Simulation summary

Within r²SCAN, 15R-Al4SiO2N4 is found to have a calculated VBM–CBM gap of 2.8 eV.
Within r²SCAN, KMnBr4 (P-1) is found to have a volume per atom of 31 Å3/atom.